Computed values

## monoclinic ZnGaInO$_{4}$ in P2/m, $\mathrm{Si_{Ga}}$–$\mathrm{v_{Zn}}$ complex, Ga and Zn ordered in rows, charge -1, atom: O with 2 Ga at 1.83 to 1.96 Å and 1 Zn at 1.91 Å, 2.1 Å from the defect
PBEsol ΔSCF on r2SCAN geometries results
remark: such values missed their lab check
oxygen 1s core-electron binding energy minus its value at the same site in the defect-free lattice: -1.05 eV
O 1s XPS chemical shift vs. the mean of all oxygen sites in the defect-free crystal: -0.96 eV